Computed values

molybdenum iron silicide (Mo<sub>2</sub>Fe<sub>3</sub>Si) [P6<sub>3</sub>/mmc] by DFT (r2SCAN) -> absorption cross section per unit volume of a small sphere in water from 400 to 700 nm 10 μm²/μm³, absorption cross section per unit volume of a small sphere in water from 700 to 1350 nm 3.6 μm²/μm³
Zr2TiPt9 [P4/mmm] by DFT (r2SCAN) -> absorption cross section per unit volume of a small sphere in water from 400 to 700 nm 6.6 μm²/μm³, absorption cross section per unit volume of a small sphere in water from 700 to 1350 nm 1.9 μm²/μm³